Computed values

Within r²SCAN+rVV10, the etch step (*O)SiF3 + HCl(g) → *OH + SiClF3(g) (HCl breaking the last Si-O back bond; once the site has reacted with 2 HF) on a-SiO2 (1.4 free OH nm⁻²) (at the Si that starts bonded to F at 1.56, F at 1.57, F at 1.58 and O at 1.59 Å, whose 1.59 Å bond breaks, 1.45 nm² cell) (remark: one patch of a glass that a learned potential made; one site of one small amorphous model; the surface is metastable, as it has a lower form; charges from the smooth valence density) is found to have a QTAIM charge of the reacting O atom in the transition state of -1.55 e, a QTAIM charge of the reacting Si atom in the transition state of 3.25 e, a QTAIM charge of the reacting Cl atom in the transition state of -0.68 e and a QTAIM charge of the reacting H atom in the transition state of 0.64 e.